First-principles data

We ran PBEsol on a ZnCdTe2(110) slab (I-42d) (slab thickness = 4.5 Å) and found that its conduction band minimum below the vacuum level is 3.25 eV.
When a sheet of PbIBr is calculated with LDA, the conduction band minimum below the vacuum level is 4.30 eV.
When the (10-10) surface of wurtzite MgTe (P63mc) (12.0 Å film) is calculated with HSE06@PBE, the conduction band minimum below the vacuum level is 3.12 eV.
We ran PBEsol on a Cu4TiS4(001) slab (I-42m) (slab thickness = 15.7 Å) and found that its conduction band minimum below the vacuum level is 4.71 eV.
When a sheet of WSSe (R3m) (2L) is calculated with LDA (remark: doubtful), the conduction band minimum below the vacuum level is 3.56 eV.
We ran SCAN on a (010) film of Cd2SnO4 (film thickness ~10 Å) and found that its conduction band minimum below the vacuum level is 5.10 eV.
When a Ti2N2O(010) slab (Cc) (slab thickness = 5.1 Å) is calculated with r2SCAN, the conduction band minimum below the vacuum level is 4.15 eV.
When a sheet of InGaSSe (R3m) (1 layer) is calculated with PBE+D3, the conduction band minimum below the vacuum level is 4.44 eV.
When ZrO2 (phase not stated) is measured, the electron affinity is 2.5 eV. When a monoclinic ZrO2(010) slab (P21/c) (slab thickness = 7.8 Å) is calculated with LDA (remark: doubtful: the cell's symmetry or starting geometry may have kept it from a lower structure), the conduction band minimum below the vacuum level is 1.74 eV.
We ran LDA on a sheet of rhombohedral Sb2Te3 (R-3m) (2 layers) and found that its conduction band minimum below the vacuum level is 4.57 eV.
We ran LDA on a sheet of MnS2 (P-1) (2L) and found that its conduction band minimum below the vacuum level is 5.18 eV.
We ran PBEsol on an InGaN2(010) slab (Cm) (slab thickness = 6.7 Å) and found that its conduction band minimum below the vacuum level is 4.64 eV.
We ran PBEsol on a SnSi5(11-20) slab (P3m1) (slab thickness 4.0 Å, H-passivated) and found that its conduction band minimum below the vacuum level is 3.06 eV.
When a Si2CN4(100) slab (Aea2) (slab thickness = 8.3 Å) is calculated with PBE0@PBE, the conduction band minimum below the vacuum level is 2.01 eV.
When an AgCuAs2S2(100) slab (Pmn21) (slab thickness = 5.8 Å) is calculated with PBE, the conduction band minimum below the vacuum level is 3.92 eV.
When the (11-20) surface of MgScGaO4 (R3m) (8.2 Å film) is calculated with PBE, the conduction band minimum below the vacuum level is 2.70 eV.
Experiment gives InSb (cubic, F-43m) an electron affinity of 4.59 eV. When the (11-20) surface of wurtzite InSb (P63mc) (6.9 Å film) is calculated with PBE, the conduction band minimum below the vacuum level is 4.10 eV.
Measurements on PbSe (Fm-3m) find an electron affinity of 4.2 eV. When a rock-salt PbSe(110) slab (slab thickness = 8.7 Å) is calculated with PBEsol, the conduction band minimum below the vacuum level is 3.73 eV.
We ran PBEsol on a Hg3S2Se(100) slab (I-4m2) (slab thickness = 8.4 Å) and found that its conduction band minimum below the vacuum level is 4.81 eV.
We ran r2SCAN+rVV10 on a sheet of Sn2PtS3Se3 (Cm) (1 layer) (remark: doubtful) and found that its conduction band minimum below the vacuum level is 4.68 eV.
When the (100) surface of Zn2SeTe (Pmn21) (8.3 Å film) is calculated with PBE, the conduction band minimum below the vacuum level is 3.27 eV.
Experiment gives ZnS (phase not stated) an electron affinity of 3.9 eV (300 K). When a wurtzite ZnS(11-20) slab (slab thickness = 5.7 Å) is calculated with HSE06, the conduction band minimum below the vacuum level is 2.88 eV.
When a sheet of alpha-Bi2Se3 (1 ML) is calculated with PBE+D3(BJ), the conduction band minimum below the vacuum level is 4.99 eV.
When a sheet of ZrSnS2Se2 (Pm) (1 ML) is calculated with HSE06 (remark: doubtful), the conduction band minimum below the vacuum level is 6.11 eV.